a search for surface states (r²SCAN+rVV10) predicts that Ag<sub>2</sub>CdSnTe<sub>3</sub>S in P1 (remark: a learned potential puts a cut that couldn't be used 0.09 J/m² lower; a narrow gap among heavy atoms, without spin-orbit coupling) has a calculated energy range of the band gap covered by surface states of 0.16 eV, a calculated intrusion of filled surface bands into the bulk gap of 0.16 eV and a calculated band gap narrowing due to unoccupied surface states of 0.00 eV.
r²SCAN+rVV10 gives CsK4Bi4 in C2/m an atomic volume of 43 Å3/atom.
r²SCAN+rVV10 gives the titanium vanadium carbide Ti<sub>2</sub>V<sub>2</sub>C<sub>3</sub> in R-3m a mass density of 5.32 g cm⁻³, a formation energy ΔE<sub>cp</sub> relative to the most competing phases of 12 meV per atom, an energy of cohesion of 6.94 eV atom⁻¹ and a DOS at E<sub>F</sub> of 0.26 per eV per atom.
r²SCAN predicts that the (111) surface of ThOs2SiC in Cmcm has an E<sub>surf</sub> of 2.1 J m⁻².